Simulation summary

compound; system; functional; nearest Ir neighbor distance of the Mg solute [Å]; Bader charge of solute Mg [e]; V_Voronoi of the Mg solute [Å3]
Mg at a Σ = 5 (001) twist boundary in fcc Ir; preferred segregation site, areal solute density 1/0.74 nm⁻²; r2SCAN; 2.78; 1.65; 16.2